1. Al2GaSb3 (11-20) surface (P3m1), 8.7 Å thin film: DFT (LDA) valence band maximum below the vacuum level 4.98 eV
2. tetradymite-type Sb2SeTe2, isolated sheet, 1 ML: PBE+D3(BJ) valence band maximum below the vacuum level 4.87 eV
3. Bi2Sb2SeTe2S3, sheet: DFT-PBE valence band maximum below the vacuum level 5.36 eV
4. Sn3Se2S4, substitutional Zr impurity at the Sn site (site 1 of 2) in a sheet, 1/12 substitution: PBE0@PBE valence band maximum below the vacuum level 7.47 eV
5. BiSb3Te6, neutral Te vacancy (site 5 of 6) in a sheet, 20 atoms per supercell: DFT (LDA) (remark: doubtful) valence band maximum below the vacuum level 4.98 eV
6. zirconia (ZrO2), (001) slab, ca. 8 Å thick: DFT-PBEsol valence band maximum below the vacuum level 7.16 eV
7. molybdenum diselenide (MoSe2), isolated sheet: DFT-HSE06 valence band maximum below the vacuum level 5.73 eV
8. Cd2SrSb2 (11-20) surface (P-3m1), 7.1 Å thin film: DFT-r2SCAN valence band maximum below the vacuum level 4.11 eV
9. BeTe (F-43m), (110) surface, 6.0 Å film: DFT (LDA) valence band maximum below the vacuum level 5.69 eV
10. Cr2F3Cl3 (R3), isolated sheet, 1 ML: rev-vdW-DF2 (remark: doubtful) valence band maximum below the vacuum level 6.51 eV
11. KI (Fm-3m), (001) surface, 17.5 Å film: SCAN valence band maximum below the vacuum level 5.96 eV; vs experiment: KI (Fm-3m): ionisation energy = 7.19 eV (photoelectric threshold)
12. In4Se3S (C2/m), isolated sheet, 1 ML: DFT (LDA) (remark: doubtful) valence band maximum below the vacuum level 6.28 eV
13. GaAl2P3 (I-4m2), (100) surface, 3.9 Å film: HSE06@PBE valence band maximum below the vacuum level 6.38 eV
14. Mg2CaSb2 (0001) surface (P-3m1), 22.4 Å thin film: PBE+D3(BJ) valence band maximum below the vacuum level 3.84 eV
15. B1 scandium nitride (001) surface, 4.5 Å thin film: DFT-PBEsol valence band maximum below the vacuum level 3.36 eV
16. CdCaGeP2 (11-20) surface (P63mc), 7.9 Å thin film: DFT-r2SCAN valence band maximum below the vacuum level 4.75 eV
17. Si3AsP2, isolated sheet: DFT-PBE valence band maximum below the vacuum level 5.67 eV
18. Cd6S3TeSe2 (10-10) surface (P31m), 13.0 Å thin film: DFT-r2SCAN valence band maximum below the vacuum level 5.96 eV
19. wurtzite MgTe (P63mc), (11-20) surface, 11.4 Å film: DFT-r2SCAN valence band maximum below the vacuum level 6.18 eV
20. HInO2 (100) surface (Pmn21), 6.7 Å thin film: PW91 valence band maximum below the vacuum level 6.56 eV
21. bismuth telluride (Bi2Te3) (R-3m), isolated sheet, 3 monolayers: DFT-PBE valence band maximum below the vacuum level 4.91 eV; vs experiment: Bi2Te3 (R-3m): ionisation energy = 5.3 eV (photoemission threshold)
22. cubic germanium telluride (100) surface (Fm-3m), 18.0 Å thin film: DFT-PBEsol valence band maximum below the vacuum level 4.34 eV
23. sodium bismuth sulfide (NaBiS2) (R-3m), (11-20) slab, 6.0 Å thin film: WC valence band maximum below the vacuum level 4.49 eV
24. tin tungstate (SnWO4) (I41md), (110) slab, 4.8 Å thin film: DFT-r2SCAN (remark: doubtful: the cells may differ in a second way, such as a distortion that only some of them made, so their differences needn't come from the stated change) valence band maximum below the vacuum level 6.52 eV